crystal & symmetry & system & method & remark & result \\
\hline
tetragonal YAgCu & I4mm, tetragonal & (110) surface plane, 12.5 Å film & DFT-r2SCAN & - & average nearest-neighbour interatomic distance 2.791 angstrom; slab thickness d between the centres of the outermost atoms 10.39 angstrom; separation of the closest pair of atoms 2.719 angstrom \\
tetragonal TaNiAl2 & P4/mmm, tetragonal & (110) surface plane, 6.0 Å film & DFT-r2SCAN & - & average nearest-neighbour interatomic distance 2.529 angstrom; slab thickness d between the centres of the outermost atoms 4.141 angstrom; separation of the closest pair of atoms 2.394 angstrom \\
hexagonal Nb4InC2P & P-6m2, hexagonal & (11-20) surface plane, 4.8 Å film & DFT-r2SCAN & - & average nearest-neighbour interatomic distance 2.266 angstrom; slab thickness d between the centres of the outermost atoms 3.877 angstrom; separation of the closest pair of atoms 2.072 angstrom \\
monoclinic In2Al3P3As2 & Cm, monoclinic & (010) surface plane, 4.0 Å film & DFT-HSE06 & - & average nearest-neighbour interatomic distance 2.361 angstrom; slab thickness d between the centres of the outermost atoms 3.102 angstrom; separation of the closest pair of atoms 2.283 angstrom \\
trigonal BaRhBiO6 & P312, trigonal & (11-20) surface plane, 5.4 Å film & DFT-PBEsol & - & average nearest-neighbour interatomic distance 1.953 angstrom; slab thickness d between the centres of the outermost atoms 5.088 angstrom; separation of the closest pair of atoms 1.753 angstrom \\
orthorhombic Pb2CdSSe2 & Imm2, orthorhombic & (010) surface plane, 8.9 Å film & DFT-r2SCAN & - & average nearest-neighbour interatomic distance 2.831 angstrom; slab thickness d between the centres of the outermost atoms 6.175 angstrom; separation of the closest pair of atoms 2.730 angstrom \\
monoclinic Zr3TaSe8 & C2/m, monoclinic & atomically thin sheet, 1 layer & r2SCAN+D3(BJ) & - & average nearest-neighbour interatomic distance 2.645 angstrom; z_max − z_min of the atomic positions 3.221 angstrom; cell parameter a 3.707 angstrom; lattice constant b 12.87 angstrom \\
CrN2 & P-6m2 & (11-20) surface, 8.0 Å film & DFT-r2SCAN & doubtful & average nearest-neighbour interatomic distance 1.517 angstrom; slab thickness d between the centres of the outermost atoms 6.832 angstrom; separation of the closest pair of atoms 1.235 angstrom \\
tetragonal RhAu4 & I4/m, tetragonal & (100) surface plane, 9.5 Å film & DFT-r2SCAN & - & average nearest-neighbour interatomic distance 2.780 angstrom; slab thickness d between the centres of the outermost atoms 8.694 angstrom; separation of the closest pair of atoms 2.750 angstrom \\
CuSn2 & - & film, in (001) orientation,, about 12 Å thick, with In for the outermost Sn & DFT-PBEsol & - & average nearest-neighbour interatomic distance 2.683 angstrom; z_max − z_min of the atomic positions 10.31 angstrom; separation between a replacement atom and the closest atom in the rest of the thin film 2.841 angstrom \\
BaCoNiP2 & - & (100) film, about 8 Å thick, with Sr for the outermost Ba & DFT-PBEsol & - & average nearest-neighbour interatomic distance 2.355 angstrom; z_max − z_min of the atomic positions 6.076 angstrom; separation between a replacement atom and the closest atom in the rest of the thin film 3.162 angstrom \\
tetragonal Au3Ag5 & I-4m2, tetragonal & (100) surface plane, 4.1 Å film & DFT-r2SCAN & - & average nearest-neighbour interatomic distance 2.833 angstrom; slab thickness d between the centres of the outermost atoms 2.419 angstrom; separation of the closest pair of atoms 2.803 angstrom \\
orthorhombic KNi2Sb2P2 & Immm, orthorhombic & (100) surface plane, 15.7 Å film & DFT-r2SCAN & - & average nearest-neighbour interatomic distance 2.439 angstrom; slab thickness d between the centres of the outermost atoms 14.40 angstrom; separation of the closest pair of atoms 2.124 angstrom \\
tetragonal SrMgGaGe2 & I-4m2, tetragonal & (100) surface plane, 4.3 Å film & DFT-PBEsol & - & average nearest-neighbour interatomic distance 2.741 angstrom; slab thickness d between the centres of the outermost atoms 3.133 angstrom; separation of the closest pair of atoms 2.616 angstrom \\
orthorhombic Cd5S3SeTe & Imm2, orthorhombic & (010) surface plane, 6.4 Å film & DFT-HSE06 & - & average nearest-neighbour interatomic distance 2.543 angstrom; slab thickness d between the centres of the outermost atoms 5.024 angstrom; separation of the closest pair of atoms 2.480 angstrom \\
monoclinic MgV2O2F8 & C2/m, monoclinic & atomically thin sheet, 2 layers & r2SCAN+D3(BJ) & - & average nearest-neighbour interatomic distance 1.753 angstrom; z_max − z_min of the atomic positions 12.76 angstrom; average layer spacing d_avg 6.711 angstrom \\